Task: estimate the r2SCAN meta-GGA result for the C-Sn pair (C_Si–Sn_Si) in quartz (silicon dioxide) [P3₂21] (ground-state configuration in each charge state) (remark: not checked against measurements).
Answer: charge-state +1 relaxation volume, Fermi level pinned to the valence band edge 0.0 Å3 and Ω_rel for q = +1 with E_F at the conduction-band minimum 14.9 Å3

Q: What does r2SCAN meta-GGA give for a Be dopant on a Si site adjacent to a vanadium dopant on a Si site in 4H-silicon carbide [P6₃mc] (ground-state configuration in each charge state) (remark: not checked against measurements)?
A: The charge-state -2 relaxation volume, Fermi level pinned to the valence band edge is 2.9 Å3, the Ω_rel for q = -2 with E_F at the conduction-band minimum is 2.2 Å3, the rate of change of the formation energy with equibiaxial tensile strain in (001), charge -2, Fermi level at the top of the valence band is -70 meV/%, the minimum ∂E_form/∂ε over orientations, uniaxial tension along [100] with lateral relaxation, charge state -2, Fermi level at E_v is -33 meV/% and the formation energy change per unit tensile strain under [100] uniaxial stress, highest value over orientations, q = -2, E_F at the valence band maximum is -26 meV/%.

Q: What does HSEsol give for Cl on O's site next to Zn on Ga's site in beta-Ga2O3 [C2/m] (in its lowest form at each charge) (remark: not checked against measurements)?
A: The Ω_rel at q = 0 is 10.5 Å3, the strain derivative of the formation energy in charge state 0 under tensile biaxial strain in the (001) plane is -148 meV/% and the ∂E_form/∂ε for [100] uniaxial loading with free lateral relaxation, tensile strain positive, charge 0 is -20 meV/%.

Q: What does DFT (PBEsol) give for the Co interstitial in hexagonal lanthana (most stable configuration on the diffusion path) (remark: not checked against measurements)?
A: The charge-state +1 relaxation volume, Fermi level pinned to the valence band edge is 6.1 Å3 and the Ω_rel for q = +1 with E_F at the conduction-band minimum is 6.5 Å3.

Task: estimate the HSE06 hybrid DFT result for the F-Zr pair (F_O–Zr_Al) in alpha-aluminum oxide (ground-state configuration in each charge state) (remark: not checked against measurements).
Answer: charge-state +1 relaxation volume, Fermi level pinned to the valence band edge 13.4 Å3 and Ω_rel for q = +1 with E_F at the conduction-band minimum 21.6 Å3

Q: What does DD-r2SCAN give for the F-N pair (F_O–N_O) in HfSiO₄ (hafnium orthosilicate) [I4₁/amd] (ground-state configuration in each charge state) (remark: the pair may not be bound; not checked against measurements)?
A: The charge-state +2 relaxation volume, Fermi level pinned to the valence band edge is 3.2 Å3, the Ω_rel for q = +2 with E_F at the conduction-band minimum is 11.0 Å3, the rate of change of the formation energy with equibiaxial tensile strain in (001), charge +2, Fermi level at the top of the valence band is -1 meV/%, the minimum ∂E_form/∂ε over orientations, uniaxial tension along [100] with lateral relaxation, charge state +2, Fermi level at E_v is -7 meV/% and the formation energy change per unit tensile strain under [100] uniaxial stress, highest value over orientations, q = +2, E_F at the valence band maximum is 6 meV/%.

Task: estimate the r2SCAN meta-GGA result for the Cu interstitial in zircon (ZrSiO₄) (most stable configuration on the diffusion path) (remark: not checked against measurements).
Answer: charge-state +2 relaxation volume, Fermi level pinned to the valence band edge 8.3 Å3 and Ω_rel for q = +2 with E_F at the conduction-band minimum 17.1 Å3

Task: estimate the r2SCAN meta-GGA result for an Au dopant on an In site in zinc blende indium(III) phosphide (ground-state configuration in each charge state).
Answer: charge-state -1 relaxation volume, Fermi level pinned to the valence band edge -8.5 Å3, Ω_rel for q = -1 with E_F at the conduction-band minimum -22.2 Å3, biaxial strain coefficient of the defect formation energy ((001) plane, tensile positive), lowest value over all orientations, charge state -1, Fermi energy at the valence-band edge -32 meV/%, maximum dE_f/dε over defect orientations for biaxial tensile strain in the (001) plane, q = -1, E_F at the VBM 66 meV/%, minimum ∂E_form/∂ε over orientations, uniaxial tension along [110] with lateral relaxation, charge state -1, Fermi level at E_v -16 meV/% and formation energy change per unit tensile strain under [110] uniaxial stress, highest value over orientations, q = -1, E_F at the valence band maximum 33 meV/%

Task: estimate the DFT (PBEsol) result for the Si interstitial in rhombohedral LAO [R-3c] (most stable configuration on the diffusion path) (remark: rough, as the host's stress is far from linear; depends on the cell's size; a rival form or path lies close; not checked against measurements).
Answer: charge-state +4 relaxation volume, Fermi level pinned to the valence band edge 26.9 Å3 and Ω_rel for q = +4 with E_F at the conduction-band minimum 22.2 Å3

Q: What does HSE06 hybrid DFT give for the Mg-H pair (Mg_C–Hᵢ) in C (carbon) [Fd-3m] (ground-state configuration in each charge state)?
A: The Ω_rel at q = 0 is 12.7 Å3, the minimum dE_f/dε over defect orientations for biaxial tensile strain in the (001) plane, charge state 0 is -696 meV/%, the maximum dE_f/dε over defect orientations for biaxial tensile strain in the (001) plane, charge state 0 is -603 meV/%, the dE_f/dε for uniaxial stress ∥ [110] (ε > 0 in tension, q = 0, min. over orientations) is -394 meV/% and the maximum ∂E_form/∂ε over orientations, uniaxial tension along [110] with lateral relaxation, charge state 0 is -237 meV/%.

Task: estimate the HSE06 hybrid DFT result for the Ca-S pair (Ca_Hf–S_O) in baddeleyite-type hafnia (ground-state configuration in each charge state) (remark: not checked against measurements).
Answer: charge-state +2 relaxation volume, Fermi level pinned to the valence band edge 15.7 Å3, Ω_rel for q = +2 with E_F at the conduction-band minimum 15.8 Å3, rate of change of the formation energy with equibiaxial tensile strain in (001), charge +2, Fermi level at the top of the valence band -341 meV/% and strain derivative of the defect formation energy under uniaxial tension along [100], charge state +2, Fermi level at the VBM -114 meV/%

Task: estimate the HSEsol result for the Al-Al pair (Al_Ge–Al_Ge) in rutile germania (ground-state configuration in each charge state) (remark: the pair may not be bound; not checked against measurements).
Answer: charge-state -2 relaxation volume, Fermi level pinned to the valence band edge 0.7 Å3, Ω_rel for q = -2 with E_F at the conduction-band minimum -15.9 Å3, rate of change of the formation energy with equibiaxial tensile strain in (001), charge -2, Fermi level at the top of the valence band -36 meV/% and strain derivative of the defect formation energy under uniaxial tension along [100], charge state -2, Fermi level at the VBM -9 meV/%

Task: estimate the r2SCAN meta-GGA result for interstitial Br in RuSi [Pm-3m] (another low site, Br takes a site of Si and pushes that atom out, Br next to 8 Ru and 7 Si, host Si displaced off the lattice sites, 0.13 Å from the nearest ideal Si site) (remark: rough, from a coarse k-mesh).
Answer: relaxation volume ΔV_rel 34.3 Å3

Q: What does r2SCAN meta-GGA give for S interstitial migration in TaSi₂ (tantalum disilicide) [P6₂22] (at the highest saddle point of the 3D migration path, S with 4 Si and 2 Ta neighbors and host Si off-site, while at the energy minimum S displaces one Si and sits on its site) (remark: rough, from a coarse k-mesh)?
A: The relaxation volume ΔV_rel is 19.1 Å3.

Q: What does HSE06 hybrid DFT give for the C interstitial in cubic yttria (most stable configuration on the diffusion path) (remark: a rival form or path lies close; not checked against measurements)?
A: The charge-state -2 relaxation volume, Fermi level pinned to the valence band edge is 12.5 Å3 and the Ω_rel for q = -2 with E_F at the conduction-band minimum is 3.3 Å3.

Q: What does r2SCAN meta-GGA give for the He interstitial in Ti₂N (dititanium nitride) [P4₂/mnm] (other low-energy He position, 4 Ti + 4 N coordination, distance to nearest ideal Ti site 1.93 Å) (remark: rough, from a coarse k-mesh)?
A: The relaxation volume ΔV_rel is 2.8 Å3.

Task: estimate the DFT (PBEsol) result for substitutional Fe in Nb (niobium metal) [Im-3m] (remark: this method missed its lab check).
Answer: relaxation volume ΔV_rel -8.1 Å3

Q: What does HSE06 hybrid DFT give for the Bi-S pair (Bi_Si–S_Si) in silicon-I (ground-state configuration in each charge state)?
A: The Ω_rel at q = 0 is 11.9 Å3, the strain derivative of the formation energy in charge state 0 under tensile biaxial strain in the (001) plane is -91 meV/%, the dE_f/dε for uniaxial stress ∥ [110] (ε > 0 in tension, q = 0, min. over orientations) is -74 meV/% and the maximum ∂E_form/∂ε over orientations, uniaxial tension along [110] with lateral relaxation, charge state 0 is -12 meV/%.

Task: estimate the r2SCAN meta-GGA result for the Sc-Sr pair (Sc_Hf–Sr_Hf) in HfZrO₄ (HZO) [Pc] (ordered phase of the alloy, minimum-energy defect configuration at each q) (remark: the pair may not be bound; not checked against measurements).
Answer: charge-state -3 relaxation volume, Fermi level pinned to the valence band edge 16.8 Å3, Ω_rel for q = -3 with E_F at the conduction-band minimum 10.6 Å3, rate of change of the formation energy with equibiaxial tensile strain in (001), charge -3, Fermi level at the top of the valence band -262 meV/% and strain derivative of the defect formation energy under uniaxial tension along [100], charge state -3, Fermi level at the VBM -10 meV/%

Q: What does r2SCAN meta-GGA give for phosphorus trapped by the silicon vacancy in Ni₂Si (dinickel silicide) [Pnma] (P adjacent to 9 Ni) (remark: rough, from a coarse k-mesh)?
A: The relaxation volume ΔV_rel is 0.2 Å3.

Q: What does DD-r2SCAN give for the Cd-Si pair (Cd_Ga–Si_Ga) in wurtzite gallium(III) nitride (ground-state configuration in each charge state) (remark: not checked against measurements)?
A: The charge-state +1 relaxation volume, Fermi level pinned to the valence band edge is 3.5 Å3, the Ω_rel for q = +1 with E_F at the conduction-band minimum is 9.5 Å3, the rate of change of the formation energy with equibiaxial tensile strain in (001), charge +1, Fermi level at the top of the valence band is -87 meV/%, the minimum ∂E_form/∂ε over orientations, uniaxial tension along [100] with lateral relaxation, charge state +1, Fermi level at E_v is -70 meV/% and the formation energy change per unit tensile strain under [100] uniaxial stress, highest value over orientations, q = +1, E_F at the valence band maximum is -3 meV/%.

Q: What does DD-r2SCAN give for the Ag-H pair (Ag_Zn–Hᵢ) in zinc blende ZnS (ground-state configuration in each charge state) (remark: not checked against measurements)?
A: The Ω_rel at q = 0 is 15.6 Å3, the strain derivative of the formation energy in charge state 0 under tensile biaxial strain in the (001) plane is -62 meV/%, the dE_f/dε for uniaxial stress ∥ [110] (ε > 0 in tension, q = 0, min. over orientations) is -36 meV/% and the maximum ∂E_form/∂ε over orientations, uniaxial tension along [110] with lateral relaxation, charge state 0 is -28 meV/%.

Q: What does RPBE give for the Au-vacancy pair (Au_Ta–V_Ta) in rock salt tantalum monocarbide [Fm-3m] (most stable configuration on the diffusion path) (remark: a rival form or path lies close; not checked against measurements)?
A: The relaxation volume ΔV_rel is 5.8 Å3.

Task: estimate the HSE06 hybrid DFT result for the Si-vacancy pair (Si_Ga–V_As) in zinc blende gallium(III) arsenide (ground-state configuration in each charge state) (remark: the pair may not be bound).
Answer: charge-state +2 relaxation volume, Fermi level pinned to the valence band edge 4.9 Å3, Ω_rel for q = +2 with E_F at the conduction-band minimum 42.4 Å3, rate of change of the formation energy with equibiaxial tensile strain in (001), charge +2, Fermi level at the top of the valence band -25 meV/%, minimum ∂E_form/∂ε over orientations, uniaxial tension along [110] with lateral relaxation, charge state +2, Fermi level at E_v -16 meV/% and formation energy change per unit tensile strain under [110] uniaxial stress, highest value over orientations, q = +2, E_F at the valence band maximum -9 meV/%

Task: estimate the DFT (PBEsol) result for the Be interstitial in cubic gallium(III) phosphide (most stable configuration on the diffusion path) (remark: not checked against measurements).
Answer: charge-state +2 relaxation volume, Fermi level pinned to the valence band edge 9.8 Å3 and Ω_rel for q = +2 with E_F at the conduction-band minimum 3.0 Å3

Q: What does r2SCAN meta-GGA give for the Ca-Li pair (Ca_Al–Li_Al) in wurtzite aluminum nitride [P6₃mc] (ground-state configuration in each charge state) (remark: not checked against measurements)?
A: The charge-state -2 relaxation volume, Fermi level pinned to the valence band edge is 14.9 Å3, the Ω_rel for q = -2 with E_F at the conduction-band minimum is 1.4 Å3, the rate of change of the formation energy with equibiaxial tensile strain in (001), charge -2, Fermi level at the top of the valence band is -615 meV/%, the minimum ∂E_form/∂ε over orientations, uniaxial tension along [100] with lateral relaxation, charge state -2, Fermi level at E_v is -221 meV/% and the formation energy change per unit tensile strain under [100] uniaxial stress, highest value over orientations, q = -2, E_F at the valence band maximum is -215 meV/%.

Q: What does r2SCAN meta-GGA give for one excess Al atom in PtAl [P2₁3] (occupying a Pt site after displacing its Pt atom) (remark: a host atom left its site as it relaxed)?
A: The relaxation volume V_rel calculated with a supercell of 216 lattice sites is 26.3 Å3 and the minimum interatomic distance between the defect atom and Pt is 2.31 Å.

Task: estimate the r2SCAN meta-GGA result for P migration by the interstitial mechanism in WSi2 [I4/mmm] (on the way P takes a site of Si and pushes that atom out, at the highest saddle for diffusion along [001], P next to 2 Si and 2 W) (remark: rough, from a coarse k-mesh).
Answer: relaxation volume ΔV_rel 24.9 Å3

Q: What does HSE06 hybrid DFT give for substitutional Cd in diamond-cubic germanium (ground-state configuration in each charge state)?
A: The Ω_rel at q = 0 is 11.4 Å3, the strain derivative of the formation energy in charge state 0 under tensile biaxial strain in the (001) plane is -67 meV/%, the dE_f/dε for uniaxial stress ∥ [110] (ε > 0 in tension, q = 0, min. over orientations) is -58 meV/% and the maximum ∂E_form/∂ε over orientations, uniaxial tension along [110] with lateral relaxation, charge state 0 is -7 meV/%.

Q: What does HSE06 hybrid DFT give for the Ag interstitial in anatase titania (most stable configuration on the diffusion path) (remark: not checked against measurements)?
A: The charge-state +1 relaxation volume, Fermi level pinned to the valence band edge is 9.5 Å3 and the Ω_rel for q = +1 with E_F at the conduction-band minimum is 9.3 Å3.

Q: What does r2SCAN meta-GGA give for the N-W pair (N_O–W_In) in bixbyite indium(III) oxide [Ia-3] (ground-state configuration in each charge state) (remark: not checked against measurements)?
A: The charge-state +2 relaxation volume, Fermi level pinned to the valence band edge is -1.3 Å3, the Ω_rel for q = +2 with E_F at the conduction-band minimum is 9.5 Å3, the biaxial strain coefficient of the defect formation energy ((001) plane, tensile positive), lowest value over all orientations, charge state +2, Fermi energy at the valence-band edge is 0 meV/%, the maximum dE_f/dε over defect orientations for biaxial tensile strain in the (001) plane, q = +2, E_F at the VBM is 21 meV/%, the minimum ∂E_form/∂ε over orientations, uniaxial tension along [110] with lateral relaxation, charge state +2, Fermi level at E_v is -19 meV/% and the formation energy change per unit tensile strain under [110] uniaxial stress, highest value over orientations, q = +2, E_F at the valence band maximum is 18 meV/%.

Q: What does r2SCAN meta-GGA give for the La-vacancy pair (La_Zr–V_O) in monoclinic zirconium dioxide (ground-state configuration in each charge state) (remark: not checked against measurements)?
A: The charge-state -1 relaxation volume, Fermi level pinned to the valence band edge is 9.7 Å3, the Ω_rel for q = -1 with E_F at the conduction-band minimum is 9.6 Å3, the rate of change of the formation energy with equibiaxial tensile strain in (001), charge -1, Fermi level at the top of the valence band is -179 meV/% and the strain derivative of the defect formation energy under uniaxial tension along [100], charge state -1, Fermi level at the VBM is -74 meV/%.